r2SCAN+SOC gives the neutral point defect N_i in ZnGaBi (F-43m) (24-atom cell) a calculated highest occupied to lowest unoccupied eigenvalue gap of 0.000 eV.
rVV10 gives In6Ga2Te3Se5 (P3m1) a calculated highest occupied to lowest unoccupied eigenvalue gap of 0.101 eV.